We ran DFT-HSE06 on Ca3PBrCl2 [P4/mmm] and found that its ΔEf is -2.08 eV atom⁻¹.
We ran r2SCAN+D3(BJ) on Ag2AuCu5 [Amm2] (at p = 15 GPa) and found that its volume is 12.5 Å^3/atom.
We ran DFT-PBEsol on MgCd3Se2Te2 [Cmmm] (remark: without LO-TO splitting) and found that its highest-frequency Γ mode without LO–TO splitting is 222 cm⁻¹.
When BaSnScNbO6 [R3m] is calculated with DFT-r2SCAN, the electron effective mass m* is 1.00 m_e.
We ran DFT-r2SCAN on Hg3ZnSe3Te [Pm] and found that its mass density is 7.335 g/cm³, its mean NN distance is 2.589 Å, its cell parameter a is 7.129 Å, its b is 4.358 Å, its c-axis length is 7.517 Å and its lattice angle β of the conventional cell is 90.34 deg.
When Fe7Co [Fm-3m] is calculated with r2SCAN+rVV10, the volume is 11.8 Å^3/atom.
When V5Te4 [I4/m] (at p = 1.5 GPa) is calculated with DFT-HSE06 (remark: doubtful), the total magnetic moment per atom is 1.00 μB per atom.
When PbRu2S6 [P-31m] (at p = 2 GPa) is calculated with r2SCAN+SOC, the volume is 18.4 Å^3/atom.